Compound; Space group; System; Functional; Remark; Result
CaGeO₃ perovskite; Pnma, no. 62; -; TM; -; "calculated maximum gap around the Fermi energy 2.537 eV; calculated energy separation between the highest filled and lowest empty states 2.537 eV"
VAgGa; P4/nmm; -; DFT-LDA; -; average DOS within approximately ±0.4 eV of the Fermi level 0.513 states/eV per atom
Ca₄Pd₂N(100); I4/mmm, no. 139; 9.3 Å thick film; HSE; -; E_vac − E_F 2.69 eV
ScAlO₃ perovskite; -; P_Al center, 1 in every 8 substituted; HSE; -; "a-axis length 5.279 Å; lattice parameter b 7.299 Å; length of lattice vector c 4.953 Å; average distance from the impurity site to the 6 nearest atoms 2.064 Å; relative change in volume per atom 3.188 %"
Ca₃Pd₂; R3̄, no. 148; Va_Ca⁰ center (4-fold site), 30-atom host supercell; r²SCAN; -; average DOS within approximately ±0.4 eV of the Fermi level 0.414 states/eV per atom
TlGeI₃; Pnma, no. 62; -; GGA-PBEsol; -; calculated lowest direct bandgap 1.806 eV
W₂Mo₄NbCrC₈; Cm, no. 8; -; GGA-PBEsol; -; "average DOS within approximately ±0.4 eV of the Fermi level 0.322 states/eV per atom; WMo₂CrC₄–WMo₂NbC₄ mixing energy (Imm2 endmembers as reference) 4.748 meV/atom"
MnFeSe₂F₂; Pm, no. 6; -; r2SCAN+rVV10; -; calculated bandgap 0.00 eV
Mg₃ZnO₄; P4̄3m, no. 215; P_O center, 1 in every 16 substituted; HSE; doubtful: it includes the strain energy of another functional's geometry; substitution energy 7.11 eV
Ga₁₃CN; R3m, no. 160; -; HSE; -; "G_H 45.08 GPa; Young's modulus E in the Hill approximation 112.7 GPa; max. Γ phonon freq. (computed cell) 716.4 1/cm; Poisson's ratio (Voigt–Reuss–Hill average) 0.250; polycrystalline longitudinal sound velocity 5.047 km s⁻¹; v_t (polycrystal) 2.913 km s⁻¹"
Hf₃SSe₃Te₂; Cm, no. 8; -; HSE03; -; calculated bandgap 0.28 eV
Ta5Mo; P-3m1; (10-10) surface, 4.0 Å film; PBEsol+DMFT; -; "largest paramagnetic-state d-shell local moment at long times 0.204 μ_B; largest equal-time local magnetic moment of any d shell 1.758 μ_B; effective mass enhancement 1.035"